Computed values

Crystal & Space group & System & Theory & Result \\
\hline
orthorhombic Ti$_{2}$Nb$_{2}$CN$_{3}$ & No. 65 & -2.25% uniaxial strain along [001], other dimensions held & DFT-PBE & electronic density of states near the Fermi level (within about 0.2 eV) 0.395 states/eV per atom; E$_{strain}$ 8.759 meV atom⁻¹; uniaxial stress (tension positive) -12.30 GPa \\
orthorhombic Ge$_{7}$Sn & No. 38 & - & GFN1-xTB (tight binding) & electronic density of states near the Fermi level (within about 0.2 eV) 0.029 states/eV per atom \\